Simulation summary

crystal & space group & system & theory & remark & result \\
\hline
bare Cu(111) slab & - & reaction [C6H12S]H* + RuO4 → [C6H12S]ORuO2(OH)* at a full inhibitor layer of hexanethiol (bound by HexSH → C6H13S* + ½ H2; 6.1 per nm²), lateral cell area: 1.48 nm² & optB88-vdW//r2SCAN+rVV10 & not checked against measurements; the top may be a constrained point on the way into the layer & transition-state energy relative to the separated reactants 0.99 eV \\
bare Ru(0001) slab & - & reaction [C5H14NSi]* + SiH(NMe2)3 → NMe2* + [C5H14NSi]SiH(NMe2)2* (SiH(NMe2)3 = tris(dimethylamino)silane) at a full inhibitor layer of (dimethylamino)trimethylsilane (bound by SiMe3(NMe2) → SiC5H14N* + ½ H2; 1.9 per nm²), A = 1.57 nm², P = 10 Pa & transition-state theory on optB88-vdW//r2SCAN+rVV10 & not checked against measurements; from a constrained structure, not a true saddle; the final products' energy is unknown; with estimated vibrations & log10 of the net rate per site in s⁻¹ at 150 °C, for this reaction in the absence of competing ones -46.1; log10 of the net rate per site in s⁻¹ at 250 °C, for this reaction in the absence of competing ones -38.1; log10 of the net rate per site in s⁻¹ at 350 °C, for this reaction in the absence of competing ones -32.6 \\
neutral O loss channel in DEA to gaseous SeO2(OH)2 leaving SeO(OH)2⁻ as a loosely bound complex & - & - & ωB97M-V//ωB97X-D3(BJ) & not checked against measurements & thermochemical threshold at 0 K 0.59 eV \\
Rh(111) (clean surface) & - & Al atom (bonded to 2 Cl and C, and to 3 Rh of the surface) of intact adsorbed AlMeCl2, adsorption density 1.01 nm⁻² & RPBE ΔSCF on r2SCAN+rVV10 geometries & not checked against measurements & core-level Al 2p3/2 binding-energy shift (relative to Al bonded to C and 2 Cl in gaseous AlMeCl2, after adding the adsorbate-free surface's work function) -3.00 eV \\
bare Mo(110) slab & - & reaction Mo(CO)6 → Mo(CO)5* + CO* at a full inhibitor layer of pyridine (bound by pyridine → C5H4N* + ½ H2; 4.6 per nm²), less one molecule per cell,, lateral cell area: 1.54 nm² & optB88-vdW//r2SCAN+rVV10 & not checked against measurements & final-state energy with products adsorbed, relative to reactants at infinite separation -1.86 eV \\
otherwise H-covered 4H-SiC(11-20) & - & band of the rock of SiH3 bonded to C (mixed with the motion of the slab's own bonds; the higher in wavenumber of 2 such; one mode per cell) at the reacting site after the step SiH4(g) → SiH3* + H* (at two bonded surface atoms (bare Si and bare C)), 1.1 nm² cell & DFT-PBEsol & not checked against measurements; the product may have lower forms & out-of-plane IR intensity per cell 0.0 km/mol \\
monoclinic zirconium oxide & P21/c & hydrogen interstitial defect paired with a fluorine-for-oxygen substitution (H_i–F_O), charge +1, spin 1/2, on the O site with 3 Zr at a mean 2.09 Å, about C1 symmetry, nucleus: Zr with 7 O at 2.05 to 2.25 Å, 3.34 Å from the atom with the most spin & PBEsol on HSE06 geometries & this charge is never the stable one & local spin population from Voronoi analysis 0.037 electrons \\
the gas-phase ion-pair formation e⁻ + SiFClI → SiClI⁺ + F⁻ + e⁻ & - & - & CCSD(T)//ωB97X-D3(BJ) & not checked against measurements & thermochemical threshold at 0 K 10.41 eV \\